H-terminated Ge(111) surface, one H atop each top Ge atom, after Br substitution of 7.2 H nm⁻², reaction H(surface) + HBr(g) → Br(surface) + H2(g), 1.25 nm² surface cell | r2SCAN+rVV10 (remark: this method missed its lab check on metals) | mean reaction energy (from zero up to this coverage) -0.80 eV | mean reaction energy (from 4.8 per nm² up to this coverage) -0.70 eV